Computed values

α-cristobalite SiO2(101) with 4.9 single Si-OH groups per nm², reaction O-H* + SiMe3(NMe2) + NH3 → O-SiMe3* + HNMe2 + NH3 (first ligand exchange), 1.63 nm² surface cell by r²SCAN+rVV10 -> d_Si-O (new bond, final state) 1.66 angstrom
amorphous InGaZnO4 of low density (4.75 g/cm³), O atom (bonded to 1 Ga and 2 Zn; to 1 In, 1 Ga and 2 Zn without the defect; 2.28 Å from the defect) at interstitial H (charge -1; as a hydroxyl; nearest metals Ga at 2.5 Å, Zn at 2.5 Å, Ga at 2.9 Å, Zn at 2.9 Å and Zn at 3.2 Å) by r2SCAN (remark: not checked against measurements; a learned potential made the glass; metals trap two of the electrons, and in HSE06 such forms are almost never as stable as charge +1; includes a lasting rearrangement of the glass; without the cell's charged background, about 0.2 eV higher per unit of positive charge; with the core hole its sign may differ) -> initial-state chemical shift of the O 1s binding energy from its mean in the defect-free film -0.01 eV, defect-induced initial-state shift in the O 1s binding energy of the same atom -0.34 eV